HfSe₂/PtSeTe heterobilayer by r²SCAN+rVV10 with HSE06 band edges (remark: unreliable, as it has next to no gap; this method failed a lab check: barrier for holes) -> valence band offset Ev(PtSeTe) − Ev(HfSe₂) 0.933 eV
WSi₂N₄/HfNI heterobilayer by r²SCAN+rVV10 with HSE06 band edges (remark: this method failed a lab check: barrier for holes) -> valence band offset Ev(HfNI) − Ev(WSi₂N₄) 0.497 eV
WTeSe/PtS₂ heterobilayer by r²SCAN+rVV10 with HSE06 band edges (remark: this method failed a lab check: barrier for holes) -> valence band offset Ev(PtS₂) − Ev(WTeSe) -1.46 eV
MoTeSe/MoSSe heterobilayer by r²SCAN+rVV10 with HSE06 band edges (remark: this method failed a lab check: barrier for holes) -> valence band offset Ev(MoSSe) − Ev(MoTeSe) 0.164 eV
MoSe2 on ZrSSe by r²SCAN+rVV10 with HSE06 band edges (remark: this method failed a lab check: barrier for holes) -> valence band offset Ev(ZrSSe) − Ev(MoSe₂) -0.659 eV
ZrSe₂/HfSeS heterobilayer by r²SCAN+rVV10 with HSE06 band edges (remark: this method failed a lab check: barrier for holes) -> valence band offset Ev(HfSeS) − Ev(ZrSe₂) -0.157 eV
PtSTe on HfNCl by r²SCAN+rVV10 with HSE06 band edges (remark: this method failed a lab check: barrier for holes) -> valence band offset Ev(HfNCl) − Ev(PtSTe) -2.54 eV
BN/BiITe heterobilayer by r²SCAN+rVV10 with HSE06 band edges (remark: this method failed a lab check: barrier for holes) -> valence band offset Ev(BiITe) − Ev(BN) 0.952 eV